DFT results

Calculations on the etch step *YF + HF(g) → *YF-F + H (on 1 O) (HF splitting its H-F bond; once the site has reacted with 1 HF) on bare C-type (bixbyite) Y2O3(111) (1.94 nm² surface cell) with r2SCAN+rVV10 yield a length of the new Y-F bond in the product of 2.12 Å.